DFT results

Calculations on Ca7Sc16RhSe32 [C2/m] with DFT-r2SCAN yield an incompressibility of 51 GPa.

Calculations on Sr3Ru4Ge4 [I-43m] with DFT-r2SCAN yield a crystallographic density Dx of 6.95 g/cc, an energy above the convex hull of competing phases of 28 meV/atom, an E_coh of 4.69 eV per atom and a total density of states (TDOS) at EF of 0.37 per eV per atom.

With an optimally tuned hybrid (PBE-based), we obtain for CaSiP2 [P4_12_12] a calculated energy difference ΔEg between the smallest direct and fundamental band gaps using the optimally tuned (OT) hybrid of 0.00 eV, a tuned SR EXX fraction of 24.5 % and a second central moment of the Wannier function used in the tuning procedure of 2.97 Å².

Calculations on TmNb2Al4 [I4/mmm] with r2SCAN+rVV10 yield a shear modulus μ of 84 GPa and a Young's modulus E of 205 GPa.

Calculations on the (0001) surface of Ti2In4N [P-3m1] with DFT-r2SCAN yield a surface energy of 0.17 J m⁻².

Calculations on Cu3Ge [P63/mmc] with DFT-PBEsol yield a shear modulus μ of 50 GPa and a Young's modulus E of 135 GPa.

With DFT-r2SCAN, we obtain for V2TcRu [Fm-3m] an incompressibility of 260 GPa.

Calculations on BiSb3S6 [P21/m] with HSE06+D3 yield a magnetization M of 0.00 Bohr magnetons per atom.